Simulation summary

With r2SCANh, we obtain for a Co atom occupying a Fe lattice site in LiMgFeO3 (space group C2, #5) (1 out of 8) a computed energy gap between occupied and unoccupied states of 2.044 eV, a net spin magnetisation per cell of 1 μ_B and a maximum atom-resolved spin moment of 4.101 μ_B.

With vdW-DF2, we obtain for a Ga atom occupying a Cd lattice site (next to 1 Se and 3 Te) in ordered Cd0.75Zn0.25Se0.25Te0.75 (space group Pmm2, #25) (1 out of 12) a computed energy gap between occupied and unoccupied states of 0.000 eV.